Simulation summary

## carbon in Fd-3m, interstitial B
r²SCAN results
remark: this charge state isn't settled
minimum B–C interatomic distance in charge state +1: 1.32 Å